In3AlP4 (Pmm2) / PET-OMat-S (machine-learned potential) / volume: 24.9 Å³/atom
La$_{3}$P$_{2}$S (Immm, no. 71) / WC / formation energy: -1.88 eV/atom
Co2GaAl (Fm-3m) / PET-OMAD-S (machine-learned potential) / volume: 11.3 Å³/atom
Mg3Pt2In (P4/mmm) / PBEsol / volume: 17.5 Å³/atom
Sc$_{3}$Si (Pm$\bar{3}$m, no. 221), constrained to the Sc$_{3}$Ga lattice / r2SCAN / density of states within about 0.2 eV of the Fermi level: 1.837 states/eV per atom / mean Fermi velocity: 2.163 10⁵ m/s / Drude plasma energy (mean over directions): 4.002 eV / resistivity times mean free path, ρλ (mean over directions): 8.969 10⁻¹⁶ Ω m²
Al$_{2}$GaLa$_{2}$Ge (P$\bar{6}$m2, no. 187) / PET-OMat-S (machine-learned potential) / elastic constant C44: 61.28 GPa / Poisson's ratio (Hill average): 0.188 / longitudinal speed of sound in a polycrystal: 5.037 km/s / transverse speed of sound in a polycrystal: 3.123 km/s / elastic Debye temperature: 354.8 K
K2TlInCl8 (I-4), at 1 GPa / r2SCAN / lattice constant a: 6.822 Å / lattice constant c: 14.83 Å / density: 3.276 g/cm³ / mean distance to the nearest neighbour: 2.538 Å / shortest distance from In to its first shell of neighbours: 2.385 Å / longest distance from In to its first shell of neighbours: 2.385 Å
Sn$_{2}$S$_{3}$Te (P3m1, no. 156) / r²SCAN+rVV10 / lowest optical phonon at the zone centre (negative if imaginary): 22.91 cm⁻¹